{"compound": "NiHfSi2", "space_group": "No. 71", "method": "DFT-r2SCAN", "reflectance (450 nm) [%]": 45, "reflectance (550 nm) [%]": 52, "reflectance (633 nm) [%]": 48, "reflectance (650 nm) [%]": 48}